Simulation summary

1. AgGeMg₂Te₄ (I4̄2m): r²SCAN electronic density of states near the Fermi level (within about 0.4 eV) 0.306 states/eV per atom
2. Ba3ScNb2O9 (P-3m1), neutral Ba vacancy (site 1 of 2), 30-atom cell: PBEsol electronic density of states near the Fermi level (within about 0.4 eV) 0.000 states/eV per atom
3. Ge₅NbSi₃Ti₃ (P2), bismuth substituting for germanium (BiGe) (next to 4 Ge, 1 Nb, 5 Si and 4 Ti), 1 in 15: PBEsol electronic density of states near the Fermi level (within about 0.4 eV) 0.328 states/eV per atom
4. Sc2FeAu (P4/mmm), neutral Fe vacancy, 32-atom cell: HSE06 electronic density of states near the Fermi level (within about 0.4 eV) 0.369 states/eV per atom
5. CFe₂Si₂Y₂ (C2/m): r²SCAN+rVV10 electronic density of states near the Fermi level (within about 0.4 eV) 0.437 states/eV per atom
6. β-Nb2C (P-31m), Mn substituting for Nb, 1 in 18: HSE06 electronic density of states near the Fermi level (within about 0.4 eV) 0.348 states/eV per atom, degree of spin polarisation around EF 0.98 %, total magnetic moment per cell 2.319 μ_B, maximum local spin moment 3.611 μ_B
7. F₃Ti (Pm3̄m), cobalt substituting for titanium (CoTi), 1 in 8: r²SCAN (remark: doubtful: the run may have ended in a false, metastable or unconverged electronic or spin state) electronic density of states near the Fermi level (within about 0.4 eV) 0.477 states/eV per atom, degree of spin polarisation around EF 45.61 %, total magnetic moment per cell 8.381 μ_B, maximum local spin moment 2.535 μ_B
8. Ge₄Ni₂Zr₃ (C2/m): HSEsol electronic density of states near the Fermi level (within about 0.4 eV) 0.355 states/eV per atom
9. Pb₇RuSn (P6̄): HISS electronic density of states near the Fermi level (within about 0.4 eV) 0.381 states/eV per atom
10. Al₂CuIr (Cmme), lead substituting for iridium (PbIr), 12.5% Pb: optB88-vdW electronic density of states near the Fermi level (within about 0.4 eV) 0.275 states/eV per atom
11. Al₂PdSc₄Zn (R3̄m), neutral vacant aluminum site (VAl), 32-atom cell: optB88-vdW electronic density of states near the Fermi level (within about 0.4 eV) 0.777 states/eV per atom
12. CuAl2-type Ta2Ni (I4/mcm), Ga substituting for Ni, 1 in 8: HSE06 electronic density of states near the Fermi level (within about 0.4 eV) 0.650 states/eV per atom
13. Ti5VC2N4 (Cm): r²SCAN electronic density of states near the Fermi level (within about 0.4 eV) 0.375 states/eV per atom
14. CoIrLa (Imma): PBEsol+SOC electronic density of states near the Fermi level (within about 0.4 eV) 1.220 states/eV per atom
15. Ge₂Hf₂NbTa (Immm): r²SCAN-L electronic density of states near the Fermi level (within about 0.4 eV) 0.472 states/eV per atom
16. Cu₄Hf₂Si₄Ti (C2/m): r²SCAN electronic density of states near the Fermi level (within about 0.4 eV) 0.411 states/eV per atom